Simulation summary

We ran r2SCAN+rVV10 shifted to the HSE06 gap on CaGeBr4 in C2 and found that its refractive index at long wavelengths is 2.06, its electronic permittivity is 4.26, its refractive index at 589 nm is 2.15, its birefringence at long wavelengths is 0.070, its birefringence at 589 nm is 0.082 and its Abbe number is 17.
We ran r2SCAN shifted to the HSE06 gap on monoclinic Ba₅SrO₆ in #12 and found that its refractive index at long wavelengths is 1.91, its electronic permittivity is 3.64, its refractive index at 589 nm is 1.95, its birefringence at long wavelengths is 0.001, its birefringence at 589 nm is 0.001 and its Abbe number is 28.
When monoclinic Gd(TeO₃)F in #11 is calculated with r2SCAN shifted to the HSE06 gap, the refractive index at long wavelengths is 1.78, the electronic permittivity is 3.17, the refractive index at 589 nm is 1.81, the birefringence at long wavelengths is 0.166, the birefringence at 589 nm is 0.183 and the Abbe number is 33.
We ran r2SCAN+rVV10 shifted to the HSE06 gap on monoclinic InSbSe in #8 and found that its refractive index at long wavelengths is 2.90, its electronic permittivity is 8.39, its refractive index at 589 nm is 3.43, its birefringence at long wavelengths is 0.186, its birefringence at 589 nm is 0.415 and its onset of direct absorption at 1 per μm is 1.95 eV.
We ran r2SCAN+rVV10 shifted to the HSE06 gap on rhombohedral Tl₄Nd₃DyS₈ in #166 and found that its refractive index at long wavelengths is 2.58, its electronic permittivity is 6.68, its refractive index at 589 nm is 2.77, its birefringence at long wavelengths is 0.041, its birefringence at 589 nm is 0.053 and its onset of direct absorption at 1 per μm is 2.98 eV.
We ran r2SCAN+rVV10 shifted to the HSE06 gap on tetragonal Ca₂YbAsCl₃ in #123 and found that its refractive index at long wavelengths is 2.24, its electronic permittivity is 5.03, its refractive index at 589 nm is 2.42, its birefringence at long wavelengths is 0.228, its birefringence at 589 nm is 0.344 and its onset of direct absorption at 1 per μm is 1.80 eV.
We ran r2SCAN+U+rVV10 shifted to the HSE06 gap on ZnMn3O10 in P-1 and found that its refractive index at long wavelengths is 2.05, its electronic permittivity is 4.19, its refractive index at 589 nm is 2.13, its birefringence at long wavelengths is 0.343, its birefringence at 589 nm is 0.385 and its Abbe number is 17.
We ran r2SCAN shifted to the HSE06 gap on K2NiH6 in Fm-3m and found that its refractive index at long wavelengths is 1.70, its electronic permittivity is 2.90, its refractive index at 589 nm is 1.75, its Abbe number is 22, its onset of direct absorption at 1 per μm is 4.89 eV and its calculated onset above band gap is 0.26 eV.
We ran r2SCAN shifted to the HSE06 gap on K3Ca2SbO6 in C2/m and found that its refractive index at long wavelengths is 1.75, its electronic permittivity is 3.08, its refractive index at 589 nm is 1.78, its birefringence at long wavelengths is 0.031, its birefringence at 589 nm is 0.034 and its Abbe number is 41.
We ran r2SCAN+rVV10 shifted to the HSE06 gap on triclinic SbI₃Br₂Cl₆ in #2 and found that its refractive index at long wavelengths is 2.18, its electronic permittivity is 4.74, its refractive index at 589 nm is 2.43, its birefringence at long wavelengths is 0.617, its birefringence at 589 nm is 0.871 and its onset of direct absorption at 1 per μm is 2.19 eV.
We ran r2SCAN+rVV10 shifted to the HSE06 gap on monoclinic C₆H₈ClNO₃ in #14 and found that its refractive index at long wavelengths is 1.70, its electronic permittivity is 2.90, its refractive index at 589 nm is 1.74, its birefringence at long wavelengths is 0.162, its birefringence at 589 nm is 0.183 and its Abbe number is 25.
When RbInBr2 in P4/mmm is calculated with r2SCAN+rVV10 shifted to the HSE06 gap, the refractive index at long wavelengths is 2.04, the electronic permittivity is 4.16, the refractive index at 589 nm is 2.22, the birefringence at long wavelengths is 0.012, the birefringence at 589 nm is 0.015 and the onset of direct absorption at 1 per μm is 2.34 eV.
When Cs6Au2BrCl3 in C2/m is calculated with r2SCAN+rVV10 shifted to the HSE06 gap, the refractive index at long wavelengths is 1.78, the electronic permittivity is 3.17, the refractive index at 589 nm is 1.85, the birefringence at long wavelengths is 0.003, the birefringence at 589 nm is 0.010 and the Abbe number is 15.
When SrWO4 in Cmc21 is calculated with r2SCAN shifted to the HSE06 gap, the refractive index at long wavelengths is 2.14, the electronic permittivity is 4.58, the refractive index at 589 nm is 2.21, the birefringence at long wavelengths is 0.036, the birefringence at 589 nm is 0.035 and the Abbe number is 21. When SrWO4 (I41/a) is measured, the refractive index is 1.8618 (at 589 nm, in the basal plane).
When monoclinic K₃GdI₆ in #5 is calculated with r2SCAN+rVV10 shifted to the HSE06 gap, the refractive index at long wavelengths is 1.75, the electronic permittivity is 3.05, the refractive index at 589 nm is 1.78, the birefringence at long wavelengths is 0.005, the birefringence at 589 nm is 0.006 and the Abbe number is 29.
When tetragonal RbAg₂AsS₄ in #121 is calculated with r2SCAN+rVV10 shifted to the HSE06 gap, the refractive index at long wavelengths is 2.40, the electronic permittivity is 5.74, the refractive index at 589 nm is 2.58, the birefringence at long wavelengths is 0.174, the birefringence at 589 nm is 0.214 and the onset of direct absorption at 1 per μm is 2.75 eV.
We ran r2SCAN+rVV10 shifted to the HSE06 gap on monoclinic C₂₆H₃₈N₆Ni in #12 and found that its refractive index at long wavelengths is 1.64, its electronic permittivity is 2.70, its refractive index at 589 nm is 1.67, its birefringence at long wavelengths is 0.063, its birefringence at 589 nm is 0.069 and its Abbe number is 40.
We ran r2SCAN shifted to the HSE06 gap on monoclinic NaIrF₅ in #15 and found that its refractive index at long wavelengths is 1.61, its electronic permittivity is 2.58, its refractive index at 589 nm is 1.66, its birefringence at long wavelengths is 0.014, its birefringence at 589 nm is 0.022 and its onset of direct absorption at 1 per μm is 2.39 eV.
We ran r2SCAN+U shifted to the HSE06 gap on trigonal Rb₃CeV₂O₈ in #164 and found that its refractive index at long wavelengths is 1.79, its electronic permittivity is 3.20, its refractive index at 589 nm is 1.82, its birefringence at long wavelengths is 0.052, its birefringence at 589 nm is 0.054 and its onset of direct absorption at 1 per μm is 5.66 eV.
We ran r2SCAN shifted to the HSE06 gap on Ca2GaAlO5 in Cmc21 and found that its refractive index at long wavelengths is 1.83, its electronic permittivity is 3.36, its refractive index at 589 nm is 1.86, its birefringence at long wavelengths is 0.032, its birefringence at 589 nm is 0.033 and its Abbe number is 50.
When AcMgAgP2 in P3m1 is calculated with r2SCAN shifted to the HSE06 gap, the refractive index at long wavelengths is 3.19, the electronic permittivity is 10.2, the refractive index at 589 nm is 4.19, the birefringence at long wavelengths is 0.013, the birefringence at 589 nm is 0.010 and the onset of direct absorption at 1 per μm is 2.00 eV.
We ran r2SCAN+U shifted to the HSE06 gap on FeGaTeO6 in P-31c and found that its refractive index at long wavelengths is 2.07, its electronic permittivity is 4.30, its refractive index at 589 nm is 2.15, its birefringence at long wavelengths is 0.027, its birefringence at 589 nm is 0.012 and its Abbe number is 18.
We ran r2SCAN shifted to the HSE06 gap on MnAl2H5 in I4mm and found that its refractive index at long wavelengths is 3.04, its electronic permittivity is 9.22, its refractive index at 589 nm is 3.37, its birefringence at long wavelengths is 0.152, its birefringence at 589 nm is 0.163 and its onset of direct absorption at 1 per μm is 2.38 eV.
When C20H28Br2N8 in P-1 is calculated with r2SCAN+rVV10 shifted to the HSE06 gap, the refractive index at long wavelengths is 1.77, the electronic permittivity is 3.12, the refractive index at 589 nm is 1.81, the birefringence at long wavelengths is 0.342, the birefringence at 589 nm is 0.404 and the Abbe number is 20.